Calculated properties

formula & case & functional & remark & result \\
\hline
Ga$_2$O$_3$ in the amorphous state & O atom (bonded to 3 Ga at 1.82 to 1.93 Å) (the lower in coupling of 2 such), no defects, quench #8 & r2SCAN meta-GGA & such values missed their lab check; a learned potential made the glass; the sign means little, as η is near 1 & quadrupole coupling C_Q of ¹⁷O -4.12 MHz; field-gradient asymmetry η 1 \\
HCl/hydroxylated m-ZrO$_2$(001), θ(HCl) = 7.5 nm⁻², bridging OH before adsorption 7.5 nm⁻² & cell area 1.07 nm² & r2SCAN+rVV10 & a rebuilt layer, which a real surface needn't reach; from a provisional projection & mean ICOHP of the intact back bonds to Zr before the modification (surface O bonded to 1 H of the added atoms) -6.25 eV; mean ICOHP of the intact back bonds to Zr after the modification (surface O bonded to 1 H of the added atoms) -4.29 eV \\